Calculated properties

- Rb2LiRhF6 [R-3m]: r2SCAN meta-GGA number of 4p electrons per rubidium atom in filled states 6.0, centroid of the occupied Rb 4p PDOS (E_VBM = 0) -9.07 eV, number of 4d electrons per rhodium atom in filled states 7.1, centroid of the occupied Rh 4d PDOS (E_VBM = 0) -1.89 eV, number of 2p electrons per fluorine atom in filled states 5.7, centroid of the occupied F 2p PDOS (E_VBM = 0) -3.98 eV